DFT results

[r²SCAN+SOC] 2H-gallium monoarsenide, electrons in the conduction band: maximum power factor per unit relaxation time (PF/τ) for Seebeck magnitudes ≥ 100 μV/K at room temperature = 3.0 ×10¹⁰ W/(m K² s), maximum power factor per unit relaxation time (PF/τ) for Seebeck magnitudes ≥ 100 μV/K at 600 K = 60 ×10¹⁰ W/(m K² s)
[HSE06+SOC] Be2CaAs2 [P-3m1, trigonal], mobile holes (h⁺): maximum power factor divided by relaxation time at room temperature = 3.5 ×10¹⁰ W/(m K² s), maximum power factor divided by relaxation time at 600 K = 12 ×10¹⁰ W/(m K² s), maximum power factor divided by relaxation time at 900 K = 24 ×10¹⁰ W/(m K² s)
[HSE06+SOC] α-titanium nitride iodide [Pmmn, orthorhombic], mobile holes (h⁺): maximum power factor divided by relaxation time at room temperature = 15 ×10¹⁰ W/(m K² s), maximum power factor divided by relaxation time at 600 K = 47 ×10¹⁰ W/(m K² s), maximum power factor divided by relaxation time at 900 K = 85 ×10¹⁰ W/(m K² s)
[r²SCAN+SOC] Ba2SrAs2O8 [R-3m, rhombohedral], mobile holes (h⁺): maximum power factor divided by relaxation time at room temperature = 13 ×10¹⁰ W/(m K² s), maximum power factor divided by relaxation time at 600 K = 19 ×10¹⁰ W/(m K² s), maximum power factor divided by relaxation time at 900 K = 19 ×10¹⁰ W/(m K² s)
[HSE06+SOC] LiScO2 (lithium scandium oxide) [I41/amd, tetragonal], mobile holes (h⁺): maximum power factor divided by relaxation time at room temperature = 36 ×10¹⁰ W/(m K² s), maximum power factor divided by relaxation time at 600 K = 79 ×10¹⁰ W/(m K² s), maximum power factor divided by relaxation time at 900 K = 100 ×10¹⁰ W/(m K² s)
[HSE06+SOC] rhombohedral beta-cuprous thiocyanate, electrons in the conduction band: maximum power factor divided by relaxation time at room temperature = 27 ×10¹⁰ W/(m K² s), maximum power factor divided by relaxation time at 600 K = 63 ×10¹⁰ W/(m K² s), maximum power factor divided by relaxation time at 900 K = 90 ×10¹⁰ W/(m K² s)
[r²SCAN+SOC] Zn7Ba2F18 [P-1, triclinic], mobile holes (h⁺) (remark: The holes are so heavy that they may hop rather than move in bands, which the calculation assumes): maximum power factor divided by relaxation time at room temperature = 7.8 ×10¹⁰ W/(m K² s), maximum power factor divided by relaxation time at 600 K = 9.0 ×10¹⁰ W/(m K² s), maximum power factor divided by relaxation time at 900 K = 9.0 ×10¹⁰ W/(m K² s)
[HSE06+SOC] cubic SrSnO3 [Pm-3m], holes: maximum power factor divided by relaxation time at room temperature = 31 ×10¹⁰ W/(m K² s), maximum power factor divided by relaxation time at 600 K = 61 ×10¹⁰ W/(m K² s), maximum power factor divided by relaxation time at 900 K = 83 ×10¹⁰ W/(m K² s)